Calculated properties

Compound & Space group & Method & Mean atomic volume [Å³ per atom] \\
\hline
Cr6 Pd1 Rh1 & #200 & MS1 & 12.1 \\